Simulation summary

When cleavage fracture on a (111) plane decorated with Se_Rh substitutional defects in metallic rhodium [Fm3̄m, No. 225] (4.0 Se atoms/nm² (1 per 4 primitive surface cells), charge-neutral supercell, cleaved between atomic layers 2.19 Å apart) is calculated with PBEsol on rescaled r2SCAN geometries (remark: not checked against measurements; may be of another magnetic state), the W_sep(with Se) − W_sep(pure) per Se atom for rigid cleavage is -1.67 eV, the ideal cleavage strength (rigid separation, estimated at the opening where the r2SCAN stress peaks) is 29.1 GPa and the relative change in cohesive strength vs. the pure crystal (estimated at the r2SCAN peak-stress separation) is -23.0 %.